ZnCdSb3As (space group P41, no. 76)
functional: strained cells' levels (r2SCAN, without spin-orbit coupling)
deformation potential Ξ of the conduction band: 2.9 eV

BiLiSe2 (space group P-3m1, no. 164)
functional: r2SCAN+rVV10
cell volume per atom: 24 Å³/atom

SnIrTiLi (space group F-43m, no. 216)
functional: r2SCAN+rVV10
formation energy from the elements: -0.8 eV/atom

V2Mo2C3 (space group I4/mmm)
functional: r2SCAN
B_0: 297 GPa